First-principles data

LiBaP (No. 194) was studied in GGA-PBEsol (remark: without LO-TO splitting), where its maximum zone-center phonon frequency (no LO-TO splitting) equals 362 cm-1. Li$_{2}$HgI$_{4}$ (No. 111) was studied in DFT-LDA, where its heat of formation equals -1.13 eV/atom. Within HSE, Sc$_{6}$GaN$_{7}$ (No. 71) is found to have a calculated band gap of 1.28 eV. Within Stillinger-Weber (force field), Cd3ZnSTe3 (R3m) (-1.5% biaxial strain in the (11-20) plane) is found to have a volume per atom of 29.5 Å^3/atom. Within r²SCAN, LiAg$_{3}$ (No. 221) (lattice fixed to that of PtAg$_{3}$) (remark: without LO-TO splitting) is found to have a maximum zone-center phonon frequency (no LO-TO splitting) of 291 cm-1. Within vdW-DF3-opt2, boron monophosphide (No. 194) is found to have an electronic DOS in a window of about ±0.2 eV centered on the Fermi energy of 0.281 states/eV per atom, an avg. Fermi velocity v$_{F}$ of 10.55 10⁵ m/s and an E − E$_{ZB}$ of 1182 meV atom⁻¹. Within optB88-vdW, YScPdCu (No. 216) is found to have a heat of formation of -0.60 eV/atom. Within GGA-PBEsol, In$_{2}$AlP$_{3}$ (No. 164) (ε$_{biax}$ = -3% in the (0001) plane) is found to have a volume per atom of 18.3 Å^3/atom. Within HSE, CdInGa$_{4}$ (No. 119) (remark: doubtful: the cell and its end members may not have kept one structure) is found to have a ΔE$_{mix}$ vs. Fd-3m InGa$_{2}$ and Fd-3m CdGa$_{2}$ of 1.234 meV atom⁻¹. Within r²SCAN, TaNbVN3 (P3) is found to have a heat of formation of -1.24 eV/atom. Zr3S3SeTe2 (Cm) (-3% biaxial strain in the (001) plane) was studied in optPBE-vdW, where its volume per atom equals 26.2 Å^3/atom. Within DFT-LDA, LiO8 (F222) is found to have a volume per atom of 9.3 Å^3/atom. ordered Al$_{2}$As$_{0.5}$Sb$_{0.5}$Bi (No. 10) was studied in HSE, where its heat of formation equals 0.03 eV/atom. ZnN$_{6}$ (No. 14) was studied in r2SCAN+D3(BJ), where its calculated minimum vertical band gap equals 4.274 eV. Mg$_{2}$ZrS$_{2}$O$_{2}$ (No. 8) was studied in r²SCAN, where its volume per atom equals 17.6 Å^3/atom. Within GGA-PBEsol, TiMo$_{2}$NbC$_{2}$ (No. 6) is found to have a volume per atom of 12.7 Å^3/atom.